Calculated properties

r2SCAN gives monoclinic Mg4HgPbSe4Te2 (Cm, No. 8) (-3% equibiaxial strain in (010)) an average volume per atom of 29.9 A^3/atom.

r2SCAN gives V2IrNi2Si4 (P3m1) (+1% uniaxial strain along [0001]) a net magnetization of 0.21 μB per atom.